Computed values

PBEsol predicts that the neutral Li_U defect in ULi2N2 (P-3m1, trigonal) (30-site supercell, all Δμ = 0 relative to the elemental phases) has an energy of formation of -0.53 eV.
r²SCAN predicts that the neutral V_O defect in BaSnO3 (barium stannate) (R-3, rhombohedral) (40-site supercell, all Δμ = 0 relative to the elemental phases) has an energy of formation of 4.24 eV.
HSE06 gives the neutral Pd_Ga defect in GaCuPd6 (P4/mmm, tetragonal) (32-site supercell, all Δμ = 0 relative to the elemental phases) (remark: doubtful: it includes the strain energy of another functional's geometry) an energy of formation of 1.95 eV.
LDA gives the neutral V_At defect (site 1 of 4) in CdAt3 (C2, monoclinic) (Cd-rich case, periodic cell with 32 atoms) (remark: doubtful: it includes the strain energy of another functional's geometry) an energy of formation of 1.64 eV.
PBEsol predicts that the neutral V_Ti defect in ordered TiMo4Ge1.5Si1.5 (P1, triclinic) (32-site supercell, all Δμ = 0 relative to the elemental phases) (remark: doubtful: it relaxed to a cell whose proportions differ from the given one's by over 8%) has an energy of formation of 2.47 eV.
HSE06 gives the neutral As_N defect (next to 3 Ga and 1 In) in ordered In0.5Ga1.5NAs (Pm, monoclinic) (32-site supercell, all Δμ = 0 relative to the elemental phases) (remark: doubtful: it includes the strain energy of another functional's geometry) an energy of formation of -1.29 eV.
MACE-MPA-0 (machine-learned potential) predicts that the neutral V_O defect (3-fold site) in CaK3HP2O8 (C2/m, monoclinic) (30-site supercell, all Δμ = 0 relative to the elemental phases) has an energy of formation of 4.94 eV.
r²SCAN predicts that the neutral V_Nb defect (site 3 of 3) in Mo3Nb3CN5 (P3m1, trigonal) (48-site supercell, all Δμ = 0 relative to the elemental phases) has an energy of formation of 1.26 eV.
r²SCAN+D3(BJ) predicts that the neutral V_In defect in ordered LiInS0.5Te1.5 (C2, monoclinic) (32-site supercell, all Δμ = 0 relative to the elemental phases) (remark: doubtful: it includes the strain energy of another functional's geometry) has an energy of formation of 3.74 eV.
LDA predicts that the neutral Mg_i defect in D019 YMg3 (Mg-rich case, periodic cell with 24 atoms) (remark: doubtful: it includes the strain energy of another functional's geometry) has an energy of formation of 1.19 eV.
rev-vdW-DF2 predicts that a neutral S vacancy (next to 3 Ta) in TaWS4 (P-6m2) (24-atom cell, from the pure elements) has an energy of formation of 3.08 eV.
PBEsol gives the neutral Al_Rh defect in Al3PdRh2Hf3 (P31m, trigonal) (27-site supercell, all Δμ = 0 relative to the elemental phases) an energy of formation of 1.45 eV.